Computed values

TlYCl4 (space group C2/c)
functional: DFT-HSE06
computed minimum direct energy gap: 5.07 eV
computed E_g^SOC: 4.85 eV
computed E_g^dir (with SOC): 4.91 eV

rhombohedral Ca3FeRhO6 (space group R-3c)
functional: GW (G₀W₀@r2SCAN)
computed minimum direct energy gap: 2.70 eV
computed E_g^SOC: 2.67 eV
quasiparticle residue at the top of the valence band: 0.73
Z_CBM: 0.65

monoclinic BaCuIrO6 (space group C2)
functional: DFT-HSE06
computed minimum direct energy gap: 1.78 eV

SrAl2Te4 (space group Cccm)
functional: r2SCAN+rVV10
computed minimum direct energy gap: 1.99 eV
computed E_g^SOC: 1.71 eV

monoclinic NaYbCl4 (space group P2/c)
functional: DFT-HSE06
computed minimum direct energy gap: 3.25 eV

KCd2AcF8 (space group I-4m2)
functional: DFT-HSE06
computed minimum direct energy gap: 6.44 eV
computed E_g^SOC: 6.29 eV
computed E_g^dir (with SOC): 6.43 eV

Na3CeCr2Se6 (space group C2/m)
functional: DFT-HSE06
computed minimum direct energy gap: 2.01 eV

rhombohedral Ca3Nb4O12F2 (space group R-3m)
functional: DFT-HSE06
computed minimum direct energy gap: 4.52 eV
computed E_g^SOC: 4.19 eV

monoclinic CsSBr2 (space group C2)
functional: r2SCAN+rVV10
computed minimum direct energy gap: 2.22 eV

hexagonal Ag2Ta2(P2O7)3 (space group P63/m)
functional: DFT-HSE06
computed minimum direct energy gap: 3.44 eV
computed E_g^SOC: 3.24 eV
computed E_g^dir (with SOC): 3.24 eV

orthorhombic CuSe3Br (space group Pmna)
functional: DFT-r2SCAN
computed minimum direct energy gap: 1.40 eV

YbYS3 (space group Cmcm)
functional: DFT-HSE06
computed minimum direct energy gap: 1.69 eV

monoclinic K2CaThO4 (space group P2/m)
functional: DFT-HSE06
computed minimum direct energy gap: 5.07 eV
computed E_g^SOC: 4.81 eV
computed E_g^dir (with SOC): 4.97 eV

monoclinic C10H16O (space group P21)
functional: DFT-HSE06
computed minimum direct energy gap: 5.46 eV
computed E_g^SOC: 5.42 eV

InCl3 (space group R-3)
functional: r2SCAN+rVV10
computed minimum direct energy gap: 4.25 eV

rhombohedral BaPdF6 (barium hexafluoropalladate) (space group R-3)
functional: DFT-HSE06
computed minimum direct energy gap: 4.54 eV
computed E_g^SOC: 4.44 eV

cubic LiAgPo (space group F-43m)
functional: r2SCAN+rVV10
computed minimum direct energy gap: 0.13 eV
computed E_g^SOC: 0.00 eV

tetragonal Ra2MnNbO6 (space group I4/mmm)
functional: DFT-HSE06
computed minimum direct energy gap: 2.90 eV
computed E_g^SOC: 2.67 eV

tetragonal BaCe2MnS5 (space group I4/mcm)
functional: DFT-HSE06
computed minimum direct energy gap: 2.21 eV

monoclinic Ag2Ge3Br8 (space group C2/m)
functional: r2SCAN+rVV10
computed minimum direct energy gap: 2.39 eV

monoclinic LiSc2Br6 (space group C2/c)
functional: r2SCAN+rVV10
computed minimum direct energy gap: 0.70 eV

monoclinic KNbOCl4 (space group C2)
functional: DFT-HSE06
computed minimum direct energy gap: 3.69 eV
computed E_g^SOC: 3.67 eV

orthorhombic AuSbSe (space group Pca21)
functional: DFT-HSE06
computed minimum direct energy gap: 0.87 eV
computed E_g^SOC: 0.57 eV
computed E_g^dir (with SOC): 0.81 eV

trigonal LiBaFeF6 (space group P312)
functional: DFT-HSE06
computed minimum direct energy gap: 6.33 eV

cubic Fr2KCrF6 (space group Fm-3m)
functional: DFT-HSE06
computed minimum direct energy gap: 5.92 eV
computed E_g^SOC: 5.84 eV

rhombohedral ScIrF6 (space group R-3)
functional: DFT-r2SCAN
computed minimum direct energy gap: 2.65 eV
computed E_g^SOC: 2.21 eV

orthorhombic MnSc2UO8 (space group Cmmm)
functional: DFT-HSE06
computed minimum direct energy gap: 2.97 eV
computed E_g^SOC: 2.68 eV

triclinic C30H26Co3O16 (space group P-1)
functional: DFT-HSE06
computed minimum direct energy gap: 2.95 eV

LiTl3F6 (space group Fm-3m)
functional: DFT-HSE06
computed minimum direct energy gap: 4.31 eV
computed E_g^SOC: 4.26 eV
computed E_g^dir (with SOC): 4.26 eV

tetragonal Ba2MnTe2F2 (space group P-4m2)
functional: DFT-HSE06
computed minimum direct energy gap: 2.79 eV
computed E_g^SOC: 2.65 eV

triclinic C20H18I2N2O6Pd (space group P-1)
functional: DFT-HSE06
computed minimum direct energy gap: 3.19 eV
computed E_g^SOC: 2.75 eV
computed E_g^dir (with SOC): 3.02 eV

triclinic CaVO3 (space group P-1)
functional: DFT-HSE06
computed minimum direct energy gap: 1.61 eV